Simulation summary

| compound | space group | system | method | remark | calculated VBM–CBM gap [eV] | experiment |
|---|---|---|---|---|---|---|
| SrCaZr3O8 | Cm | - | DD-r2SCANH | - | 6.8 | - |
| Pt3Al5 | Cmmm | at the lattice parameters of Pt3Cu5 | HISS | - | 0.0 | - |
| InBi | P4/nmm | +1% uniaxial strain along [110] | HSE06 | - | 0.0 | - |
| Fe3Pd5 | P4/mmm | - | PBEsol | - | 0.0 | - |
| MgCd2Hg2Se5 | R3m | - | mBJ | - | 1.0 | - |
| CaAl2As2 | R-3m | +3.6% shear strain between [1-100] and [11-20] | CAM-B3LYP | - | 3.2 | - |
| 2H-WSe2 | - | - | RS-DDH | - | 1.4 | band gap = 1.2 eV (2H, bulk, indirect) |
| Mg2Hg2SSe3 | R3m | - | PBE0 | - | 1.5 | - |
| Pd3TiTeSe7 | Cm | - | mBEEF | - | 0.0 | - |
| Pb6S3SeTe2 | Cm | - | mTASK | - | 1.9 | - |
| Sc3CoRh2Pt6 | C2/m | - | r2SCAN | - | 0.0 | - |
| RbPbRhF6 | F-43m | - | HSE06 | - | 4.0 | - |
| Sr2AuSb | Fm-3m | - | HSE06 | - | 0.9 | - |
| Hg4Zn4S7Se | P3m1 | - | HSE06 | - | 1.1 | - |
| Gd2B3C2 | Cmmm | +1.5% uniaxial strain along [001], other dimensions held | HSE06 | - | 0.0 | - |
| Mo2Re2SSe7 | Cm | - | r2SCAN+rVV10 | - | 0.0 | - |
| Sc2RuAlO6 | R-3 | - | WC | - | 0.0 | - |
| LaPtSbO6 | P312 | - | HSE06 | - | 4.2 | - |
| PtZn7 | Fm-3m | +1.5% biaxial strain in the (110) plane | vdW-DF3-opt2 | - | 0.0 | - |
| CaRuCoO6 | P-31m | - | HSE06 | - | 0.0 | - |
| Ti4CoAl3 | Cm | - | HSE06 | - | 0.0 | - |
| Pb2NbIrO6 | Fm-3m | at the lattice parameters of Ba2NbIrO6 | HSE06 | - | 2.1 | - |
| Ta2Sn3S6Se4 | P3m1 | - | PBEsol | - | 0.0 | - |
| Mn2PtPd | Pmmm | - | PBEsol+DMFT | not the ground state | 0.0 | - |
| Ba2PtNiZn6 | Fm-3m | - | HSE03 | - | 0.0 | - |
| CSe2 | P42/mnm | - | M06-SX | - | 3.3 | - |
| Ti3Ni2In3 | P-62m | at the lattice parameters of Ti3Rh2In3 | r2SCAN | - | 0.0 | - |
| Cd2PtSn | Cmc21 | ε = +1% along [001], all other strain components zero | r2SCAN | - | 0.0 | - |
| Fe3Ni5 | P4/mmm | at the lattice parameters of Pt3Ni5 | PBEsol+DMFT | - | 0.0 | - |
| C2N4O4S3 | C2/c | - | HSE06+D3(BJ) | - | 2.6 | - |
| Na2HCl | P4/mmm | - | SCAN | - | 4.1 | - |
| In3Ga2As3Sb2 | Imm2 | +3% uniaxial strain along [010] | PBEsol | - | 0.0 | - |